DFT results

PET-OMat-S (machine-learned potential) gives ordered CuInTe1.5S0.5 (space group No. 5) (remark: without LO-TO splitting) a top zone-centre optical mode of 264 cm^-1.
DFT-r2SCAN predicts that Sc6Ga2C (space group Fm-3m) (remark: without LO-TO splitting) has a top zone-centre optical mode of 545 cm^-1.